{"formula": "Si at the Σ5 (210)[001] symmetric tilt grain boundary in bcc Mo", "case": "substituting for Mo 2.4 Å from the boundary plane, one solute atom per 0.89 nm²", "xc": "r2SCAN meta-GGA", "remark": "this method missed its lab check", "ΔE_seg (bulk Mo substitutional reference, negative = exothermic segregation) [eV]": -0.48}